Calculated properties

FeMoV2 (space group #225) (lattice fixed to that of V2CrFe) was studied in r2SCAN, where its average nearest-neighbour interatomic distance equals 2.481 Å and its average Mo-site bond length (8 nearest neighbors) equals 2.481 Å.

Within HSE06, wolframite-type GaTaO4 (space group P2/c) (+2.4% biaxial strain in the (001) plane, other dimensions held) is found to have an average nearest-neighbour interatomic distance of 1.947 Å, a shortest bond length from Ta to its first coordination sphere of 1.915 Å and a longest Ta bond length in the first coordination shell of 2.158 Å.

ScLiGa2 (space group R-3m) (on the lattice of ScCuGa2) was studied in r2SCAN, where its average nearest-neighbour interatomic distance equals 2.546 Å and its average Li-site bond length (6 nearest neighbors) equals 2.428 Å.

Within r2SCAN+D3(BJ), Sb2Se2Te (space group R3m) (+2.4% uniaxial strain along [1-100], other dimensions held) is found to have an average nearest-neighbour interatomic distance of 2.904 Å, a shortest bond length from Te to its first coordination sphere of 2.970 Å and a longest Te bond length in the first coordination shell of 2.971 Å.

Within r2SCAN, α-quartz GeO2 (space group P3121) (+3% biaxial strain in the (0001) plane, other dimensions held) is found to have an average nearest-neighbour interatomic distance of 1.746 Å, a shortest bond length from O to its first coordination sphere of 1.746 Å and a longest O bond length in the first coordination shell of 1.750 Å.

Within r2SCAN, Sn4Cu3 (space group #12) ([100]–[010] shear strain: +2.25%) is found to have an average nearest-neighbour interatomic distance of 2.663 Å, a shortest bond length from Cu to its first coordination sphere of 2.647 Å and a longest Cu bond length in the first coordination shell of 2.847 Å.

Within PBEsol, LaTlSe2 (space group R-3m) (on the lattice of SmTlSe2) is found to have an average nearest-neighbour interatomic distance of 3.010 Å and an average La-site bond length (6 nearest neighbors) of 2.947 Å.

RhV4 (space group #87) (lattice fixed to that of Ta4Rh) was studied in r2SCAN, where its average nearest-neighbour interatomic distance equals 2.767 Å and its average V-site bond length (8 nearest neighbors) equals 2.803 Å.

TaRu5 (space group Cmmm) (on the lattice of TaNi5) was studied in r2SCAN, where its average nearest-neighbour interatomic distance equals 2.490 Å and its average Ru-site bond length (12 nearest neighbors) equals 2.529 Å.

LiIn4I5 (space group #166) (lattice fixed to that of Ag4LiI5) was studied in r2SCAN, where its average nearest-neighbour interatomic distance equals 3.027 Å and its average In-site bond length (6 nearest neighbors) equals 3.116 Å.

Within r2SCAN, AlInO3 (space group #148) (lattice fixed to that of GaAlO3) is found to have an average nearest-neighbour interatomic distance of 1.841 Å and an average In-site bond length (6 nearest neighbors) of 2.097 Å.

Within r2SCAN, RuIrNiAl3 (space group P3m1) (on the lattice of RuCoNiAl3) is found to have an average nearest-neighbour interatomic distance of 2.476 Å and an average Ir-site bond length (8 nearest neighbors) of 2.512 Å.

InAl5As4Bi2 (space group P3m1) (on the lattice of InAl5As4Sb2) was studied in r2SCAN, where its average nearest-neighbour interatomic distance equals 2.522 Å and its average Bi-site bond length (4 nearest neighbors) equals 2.698 Å.

TlMg (space group #221) (lattice fixed to that of LiTl) was studied in PBEsol, where its average nearest-neighbour interatomic distance equals 2.960 Å and its average Mg-site bond length (8 nearest neighbors) equals 2.960 Å.

Within r2SCAN, ordered Ga0.75Al0.25N (space group #215) ((001) plane strained biaxially by +2.4%, remaining dimensions unchanged) is found to have an average nearest-neighbour interatomic distance of 1.945 Å, a shortest bond length from N to its first coordination sphere of 1.922 Å and a longest N bond length in the first coordination shell of 1.983 Å.

Within r2SCAN, LuYPSbO8 (space group #119) (lattice fixed to that of YLuPAsO8) is found to have an average nearest-neighbour interatomic distance of 1.772 Å and an average Sb-site bond length (4 nearest neighbors) of 1.833 Å.

Bi4Se3 (space group R-3m) (on the lattice of Bi4Te3) was studied in PBEsol, where its average nearest-neighbour interatomic distance equals 3.003 Å and its mean first-shell distance ⟨R⟩ for the Se site equals 3.043 Å.

Within HSE06, Zn3Cd3S2Te4 (space group #156) ([1-100]–[0001] shear strain: +1.12%) is found to have an average nearest-neighbour interatomic distance of 2.590 Å, a shortest bond length from Cd to its first coordination sphere of 2.532 Å and a longest Cd bond length in the first coordination shell of 2.839 Å.

In2TiY2 (space group #71) was studied in r2SCAN (remark: doubtful: two programs disagree under PBEsol), where its average nearest-neighbour interatomic distance equals 2.997 Å, its b-axis length equals 6.527 Å, its cell length c equals 9.173 Å and its average Ti-site bond length (4 nearest neighbors) equals 2.836 Å.

Within r2SCAN, Al2GaIn2P5 (space group #119) ([110]–[001] shear strain: +1.5%) is found to have an average nearest-neighbour interatomic distance of 2.409 Å, a shortest bond length from Ga to its first coordination sphere of 2.380 Å and a longest Ga bond length in the first coordination shell of 2.391 Å.

Ta3MoSnP3 (space group Amm2) (on the lattice of Ta3MoAsP3) was studied in r2SCAN, where its average nearest-neighbour interatomic distance equals 2.495 Å and its average Sn-site bond length (6 nearest neighbors) equals 2.670 Å.

Al5Ag (space group #12) (lattice fixed to that of NiAl5) was studied in r2SCAN, where its average nearest-neighbour interatomic distance equals 2.717 Å and its average Ag-site bond length (12 nearest neighbors) equals 2.738 Å.

Within r2SCAN, RbGaH (space group R-3m) (remark: doubtful) is found to have an average nearest-neighbour interatomic distance of 2.077 Å.

Within r2SCAN, Ga2AlB2P5 (space group R3m) (on the lattice of Ga2AlB2As5) is found to have an average nearest-neighbour interatomic distance of 2.214 Å and a mean first-shell distance ⟨R⟩ for the P site of 2.310 Å.